Simulation summary

| crystal | symmetry | functional | calculated band gap [eV] |
|---|---|---|---|
| PbCdS2 | P3m1 | GGA-PBEsol | 1.07 |